trigonal ScHf2N3 (P-3m1, trigonal)
functional: r2SCAN meta-GGA
unscreened plasma energy of free electrons: 7.09 eV
least unscreened plasma energy over polarisations: 6.29 eV
lowest plasmon: 2.81 eV
width of clear window above plasmon: 0.18 eV
plasmonic quality −ε1/ε2 at 633 nm: 6.7
sunlight absorbed by an opaque piece: 18 %

monoclinic Mn4O7F (P21, monoclinic)
functional: HSE06 hybrid DFT
theoretical band gap: 0.26 eV

tetragonal GdCuAs2 (P4/nmm, tetragonal)
functional: r2SCAN meta-GGA
density: 8.09 g/cm³

hexagonal Zr3RhPd2Zn3 (P-62m, hexagonal)
functional: r2SCAN meta-GGA
unscreened plasma energy of free electrons: 3.05 eV
least unscreened plasma energy over polarisations: 2.87 eV
lowest plasmon: 13.92 eV
sunlight absorbed by an opaque piece: 43 %
daylight through a 10 nm film: 21 %
width of hyperbolic range: 0.00 eV

YMgSn2 (I-42m)
functional: r2SCAN meta-GGA
interband ε2 (3 eV): 20
interband ε2 (5 eV): 7.0

orthorhombic K2HI2O6Cl (Pca21, orthorhombic)
functional: r2SCAN meta-GGA
distance to the next valence band: 0.00 eV

K2MnZr2S6 (C2/m)
functional: HSE06 hybrid DFT
theoretical band gap: 2.14 eV

orthorhombic Sr2MgAg (Amm2, orthorhombic)
functional: r2SCAN meta-GGA
shear modulus: 9.4 GPa
Young's modulus: 24.8 GPa
Poisson ratio: 0.32
density: 3.59 g/cm³
hydrostatic bulk modulus: 23.0 GPa
universal anisotropy index: 0.93